Computed values

Q: What does r²SCAN-D4/SMD//B3LYP-D4 with no outer waters and a literature proton hydration energy give for [Ga(C2H3O2)(H2O)5]2+ = [Ga(C2H3O2)(OH)(H2O)4]+ + H+ (aqueous) (ligand, in any protonation state: acetate) (remark: the same calculation in ωB97M-V/SMD missed its lab check; the method's mean absolute error on like measurements is 4.0 log units)?
A: The acid dissociation constant (pKa) at 25 °C is -0.4.

Task: estimate the LC-ωPBE-D3(BJ)/SMD//B3LYP-D4 with no outer waters and a literature proton hydration energy result for the aqueous equilibrium [Ru(NH3)5(H2O)]³⁺ ⇌ [Ru(NH3)5(OH)]²⁺ + H⁺ (remark: the same calculation in ωB97M-V/SMD missed its lab check; the method's mean absolute error on like measurements is 4.1 log units).
Answer: acid dissociation constant (pKa) at 25 °C 1.8

Q: What does ωB97M-V/SMD//B3LYP-D4 with 12 explicit outer waters give for the aqueous deprotonation with ligand loss [Cu(C6H5N3)(H2O)2]⁺ → [Cu(C6H4N3)(H2O)] + H2O + H⁺ (ligand, in any protonation state: benzotriazole) (remark: this method missed its lab check; the method's mean absolute error on like measurements is 1.6 log units)?
A: The acid dissociation constant (pKa) at 25 °C is 4.7 and the standard-state reaction Gibbs free energy (25 °C) is 27.0 kJ mol⁻¹.

Task: estimate the r²SCAN-D4/SMD//B3LYP-D4 with no outer waters and a literature proton hydration energy result for the aqueous deprotonation reaction [V(OH)2(H2O)4]⁺ → [V(OH)3(H2O)3] + H⁺ (remark: the same calculation in ωB97M-V/SMD missed its lab check; the method's mean absolute error on like measurements is 4.0 log units).
Answer: acid dissociation constant (pKa) at 25 °C 8.1